Compound  Case  Functional  net atomic charge of nickel in the Hirshfeld scheme [e]  Hirshfeld net atomic charge on each chlorine [e]  Hirshfeld charge on the tetramethylethylenediamine ligand [e]  Unpaired spin population on nickel from Hirshfeld analysis  Hirshfeld ρ_s per Cl atom  Hirshfeld spin population on the tetramethylethylenediamine ligand
gaseous NiCl2(tmeda)  name: dichloro(tetramethylethylenediamine)nickel  ωB97X-D3(BJ)  0.28  -0.37  0.46  1.71  0.07  0.16